Q: What does PET-OMAD-S (machine-learned potential) give for C₂NbSi (space group P3m1, No. 156)?
A: The second-order elastic constant C44 is 29.88 GPa.

Task: estimate the MACE-MPA-0+D3(BJ) (machine-learned potential) result for TiSiO4 (space group I-4).
Answer: second-order elastic constant C44 3.78 GPa, isotropic Poisson ratio (VRH) 0.206, longitudinal sound speed in the polycrystalline material 3.640 km s⁻¹, shear sound speed (polycrystalline) 2.215 km s⁻¹ and θD from elastic constants 278.8 K

Q: What does MACE-MPA-0 (machine-learned potential) give for KLaO₆Ru₂ (space group P4/mmm, No. 123)?
A: The second-order elastic constant C44 is 61.52 GPa, the isotropic Poisson ratio (VRH) is 0.352, the longitudinal sound speed in the polycrystalline material is 6.331 km s⁻¹, the shear sound speed (polycrystalline) is 3.029 km s⁻¹ and the θD from elastic constants is 434.0 K.

Q: What does PET-MAD-S 1.6 (machine-learned potential) give for InAl2P3 (space group P3m1)?
A: The second-order elastic constant C44 is 34.79 GPa.

Task: estimate the optB88-vdW result for rock-salt TiN (space group Fm-3m).
Answer: second-order elastic constant C44 163.8 GPa, isotropic Poisson ratio (VRH) 0.227, longitudinal sound speed in the polycrystalline material 9.939 km s⁻¹, shear sound speed (polycrystalline) 5.906 km s⁻¹ and θD from elastic constants 916.0 K
As measured, it has a C44 of 163 GPa (cubic), a Poisson's ratio of 0.25, a longitudinal speed of sound of 9.4 km/s (Brillouin scattering), a transverse speed of sound of 5.72 km/s (Brillouin scattering) and a Debye temperature of 636 K (rock-salt (B1)).

Task: estimate the MACE-MPA-0+D3(BJ) (machine-learned potential) result for AlN₂Y (space group P4̄m2, No. 115).
Answer: second-order elastic constant C44 21.81 GPa

Q: What does SevenNet-l3i5 (machine-learned potential) give for LaO₂S₂Ta (space group R3̄m, No. 166)?
A: The second-order elastic constant C44 is 49.67 GPa, the isotropic Poisson ratio (VRH) is 0.363, the longitudinal sound speed in the polycrystalline material is 5.309 km s⁻¹, the shear sound speed (polycrystalline) is 2.463 km s⁻¹ and the θD from elastic constants is 315.7 K.

Q: What does SevenNet-l3i5 (machine-learned potential) give for Ba₂O₆TiW (space group P4/mmm, No. 123)?
A: The second-order elastic constant C44 is 66.56 GPa, the isotropic Poisson ratio (VRH) is 0.303, the longitudinal sound speed in the polycrystalline material is 5.883 km s⁻¹, the shear sound speed (polycrystalline) is 3.127 km s⁻¹ and the θD from elastic constants is 433.1 K.

Task: estimate the MACE-MPA-0 (machine-learned potential) result for Bi₂LiNaO₆ (space group R3, No. 146).
Answer: second-order elastic constant C44 9.09 GPa, isotropic Poisson ratio (VRH) 0.298, longitudinal sound speed in the polycrystalline material 3.375 km s⁻¹, shear sound speed (polycrystalline) 1.812 km s⁻¹ and θD from elastic constants 248.5 K

Task: estimate the PET-MAD-S 1.6 (machine-learned potential) result for Ti4ZnGeC2 (space group P-6m2).
Answer: second-order elastic constant C44 79.24 GPa

Task: estimate the DFT (PBE) result for ReZn (space group Pm3̄m, No. 221) (cell parameters taken from MnZn).
Answer: second-order elastic constant C44 200.7 GPa and isotropic Poisson ratio (VRH) 0.387

Q: What does MACE-MPA-0+D3(BJ) (machine-learned potential) give for Al₂MgS₂Se₂ (space group R3̄m, No. 166)?
A: The second-order elastic constant C44 is 16.96 GPa and the isotropic Poisson ratio (VRH) is 0.294.

Task: estimate the GFN1-xTB (tight binding) result for AsGa₂In₃P₄ (space group R3m, No. 160).
Answer: second-order elastic constant C44 26.70 GPa, isotropic Poisson ratio (VRH) 0.312, Vickers hardness predicted by an empirical model 4.439 GPa, longitudinal sound speed in the polycrystalline material 4.838 km s⁻¹, shear sound speed (polycrystalline) 2.529 km s⁻¹ and θD from elastic constants 289.4 K

Task: estimate the optB88-vdW result for BP (space group P63/mmc).
Answer: second-order elastic constant C44 6.80 GPa and isotropic Poisson ratio (VRH) 0.227
As measured, BP (F-43m) has a Poisson's ratio of 0.19.

Task: estimate the DFT-LDA result for GeSSe (space group P3m1).
Answer: second-order elastic constant C44 12.01 GPa

Task: estimate the SevenNet-0 (machine-learned potential) result for Al₄Ni₃Rh (space group P4/mmm, No. 123).
Answer: second-order elastic constant C44 61.39 GPa

Q: What does DFT (PBE) give for InP (space group P6₃mc, No. 186) (cell parameters taken from InAs) (remark: doubtful)?
A: The second-order elastic constant C44 is 22.82 GPa, the isotropic Poisson ratio (VRH) is 0.185, the longitudinal sound speed in the polycrystalline material is 4.088 km s⁻¹, the shear sound speed (polycrystalline) is 2.542 km s⁻¹ and the θD from elastic constants is 270.0 K.
Experimentally, unstrained InP (F-43m) has a Poisson's ratio of 0.36, a longitudinal speed of sound of 5.16 km/s and a Debye temperature of 425 K. Experimentally, unstrained InP (zincblende, F-43m) has a transverse speed of sound of 3.103 km/s (300 K, one of two shear modes).

Q: What does PET-OMat-S (machine-learned potential) give for Au₃Hf (space group R3̄m, No. 166)?
A: The second-order elastic constant C44 is 38.79 GPa, the isotropic Poisson ratio (VRH) is 0.409, the longitudinal sound speed in the polycrystalline material is 3.216 km s⁻¹, the shear sound speed (polycrystalline) is 1.260 km s⁻¹ and the θD from elastic constants is 160.2 K.

Q: What does PET-OMat-S (machine-learned potential) give for TaAlW5Mo (space group R3m)?
A: The second-order elastic constant C44 is 77.05 GPa, the isotropic Poisson ratio (VRH) is 0.337, the longitudinal sound speed in the polycrystalline material is 4.847 km s⁻¹, the shear sound speed (polycrystalline) is 2.405 km s⁻¹ and the θD from elastic constants is 317.6 K.

Q: What does PET-OMAD-S (machine-learned potential) give for Ca2ZnAs2 (space group I4/mmm) (remark: doubtful: the cell is unstable against strain in DFT)?
A: The second-order elastic constant C44 is 1.62 GPa and the isotropic Poisson ratio (VRH) is 0.354.

Q: What does optB88-vdW give for SrSnO2 (space group P4mm) (remark: doubtful: the cell is unstable against strain in DFT)?
A: The second-order elastic constant C44 is 16.34 GPa, the isotropic Poisson ratio (VRH) is 0.289, the longitudinal sound speed in the polycrystalline material is 3.496 km s⁻¹, the shear sound speed (polycrystalline) is 1.903 km s⁻¹ and the θD from elastic constants is 241.3 K.

Q: What does SevenNet-0 (machine-learned potential) give for HfO₃Zn (space group R3c, No. 161)?
A: The second-order elastic constant C44 is 70.18 GPa, the isotropic Poisson ratio (VRH) is 0.326, the longitudinal sound speed in the polycrystalline material is 5.821 km s⁻¹, the shear sound speed (polycrystalline) is 2.959 km s⁻¹ and the θD from elastic constants is 433.3 K.

Q: What does SevenNet-0 (machine-learned potential) give for Al₂InO₆Sc (space group R3, No. 146)?
A: The second-order elastic constant C44 is 80.57 GPa, the isotropic Poisson ratio (VRH) is 0.284, the longitudinal sound speed in the polycrystalline material is 7.573 km s⁻¹, the shear sound speed (polycrystalline) is 4.161 km s⁻¹ and the θD from elastic constants is 634.4 K.

Q: What does PET-MAD-S 1.6 (machine-learned potential) give for C₂TlV (space group R3m, No. 160)?
A: The second-order elastic constant C44 is 21.05 GPa, the isotropic Poisson ratio (VRH) is 0.369, the longitudinal sound speed in the polycrystalline material is 4.601 km s⁻¹, the shear sound speed (polycrystalline) is 2.095 km s⁻¹ and the θD from elastic constants is 287.8 K.

Q: What does SevenNet-l3i5 (machine-learned potential) give for In4AlSb5 (space group R3m)?
A: The second-order elastic constant C44 is 11.24 GPa, the isotropic Poisson ratio (VRH) is 0.347, the Vickers hardness predicted by an empirical model is 1.972 GPa, the longitudinal sound speed in the polycrystalline material is 3.289 km s⁻¹, the shear sound speed (polycrystalline) is 1.591 km s⁻¹ and the θD from elastic constants is 162.4 K.

Q: What does PET-OMAD-S (machine-learned potential) give for Pb₃S₂Se₂Zn (space group I4/mmm, No. 139)?
A: The second-order elastic constant C44 is 11.41 GPa, the isotropic Poisson ratio (VRH) is 0.320, the longitudinal sound speed in the polycrystalline material is 3.321 km s⁻¹, the shear sound speed (polycrystalline) is 1.708 km s⁻¹ and the θD from elastic constants is 194.9 K.

Q: What does PET-OMAD-S (machine-learned potential) give for WGeSi (space group I4mm)?
A: The second-order elastic constant C44 is 151.7 GPa.

Task: estimate the PET-OMat-S (machine-learned potential) result for ordered FeSe₀.₅Te₀.₅ (space group P3̄m1, No. 164).
Answer: second-order elastic constant C44 24.76 GPa

Q: What does PET-OMat-S (machine-learned potential) give for Pb2FeTaO6 (space group P4/mmm)?
A: The second-order elastic constant C44 is 64.29 GPa.

Task: estimate the SevenNet-0 (machine-learned potential) result for Cu₂InSb (space group P6̄m2, No. 187).
Answer: second-order elastic constant C44 19.18 GPa, isotropic Poisson ratio (VRH) 0.403, longitudinal sound speed in the polycrystalline material 3.507 km s⁻¹, shear sound speed (polycrystalline) 1.414 km s⁻¹ and θD from elastic constants 177.6 K

Q: What does MEAM (force field) give for Co₁₁Ti₅ (space group P4mm, No. 99)?
A: The second-order elastic constant C44 is 102.6 GPa, the isotropic Poisson ratio (VRH) is 0.334, the longitudinal sound speed in the polycrystalline material is 5.959 km s⁻¹, the shear sound speed (polycrystalline) is 2.975 km s⁻¹ and the θD from elastic constants is 434.6 K.

Q: What does PET-OMat-S (machine-learned potential) give for Cu2MnGaTe4 (space group I-4)?
A: The second-order elastic constant C44 is 17.53 GPa.